Simulation summary

compound & case & functional & remark & net per-cycle W growth at 100 °C [atoms/nm²] & net per-cycle W growth at 200 °C [atoms/nm²] \\
\hline
plasma-free ALD of W metal on W(110) by successive pulses of WCl$_5$, CH$_3$CH$_2$I and H$_2$ & doses: 10 Pa for 2 s then 100 Pa for 10 s then 100 Pa for 10 s, with 5 s purges & a mean-field microkinetic model on rev-vdW-DF2 (worse than guessing on published processes) & this model missed its lab check; depends on steps whose barriers are unknown; no growth of W; that may be false, as this functional puts deposition too far uphill & 0.00 & 0.00 \\